First-principles data

DFT (r2SCAN) predicts that Sr₄NiPtCu₂P₄ in Imm2, no. 44 ((001) biaxial strain, ε = +1%) has a maximum first-shell bond length around phosphorus of 2.433 Å and an ε⊥ (normal to the (001) plane) of -0.553 %.

DFT (r2SCAN) predicts that AlBNP in Pmc2₁, no. 26 ((001) biaxial strain, ε = +1%) has a maximum first-shell bond length around phosphorus of 2.040 Å and an ε⊥ (normal to the (001) plane) of -0.604 %.

DFT (r2SCAN) gives In2Al3As3P2 in Imm2 (at 4 GPa) a maximum first-shell bond length around phosphorus of 2.499 Å and a (V − V0)/V0 of -4.798 %.

r2SCAN+D3(BJ) gives silicon monophosphide in C2/m, no. 12 (uniaxially strained by -1.5% along [010]) a maximum first-shell bond length around phosphorus of 2.291 Å and a strain averaged over the two transverse directions of 0.428 %.